DFT results

| crystal | theory | remark | adsorption energy from the free atom (negative if bound) [eV] |
|---|---|---|---|
| a single V adatom on Pt(111) | r2SCAN+rVV10 | this method missed its lab check on metal adatoms; the program warned about an electronic state; functionals disagree on its spin | -5.102 |